First-principles data

We ran PBE on Vac_{Hf}× (site 1 of 2) in Hf₂Zr₂C₃ (R3m, No. 160) (28-atom supercell, referenced to the pure elements) (remark: doubtful: it includes the strain energy of another functional's geometry) and found that its E_form is 7.77 eV.
When SrPbO3 (Cmcm) is calculated with LDA, the electron effective mass is 0.20 m_0.